Simulation summary

Task: estimate the HSE06 result for Au1 Ca2 Co3 [R-3m, rhombohedral].
Answer: net spin moment 0.72 Bohr magnetons per atom

Task: estimate the r²SCAN+SOC result for Co2 Ru1 Si2 [I4/mmm, tetragonal] ((001)-plane biaxial strain: +2%, cell clamped out of plane).
Answer: net spin moment 0.36 Bohr magnetons per atom

Task: estimate the r²SCAN+SOC result for KGdTe2 [R-3m].
Answer: net spin moment 1.74 Bohr magnetons per atom

Q: What does PBEsol give for AlB2-type chromium diboride (+1.5% [1-100]/[11-20] shear strain)?
A: The net spin moment is 0.19 Bohr magnetons per atom.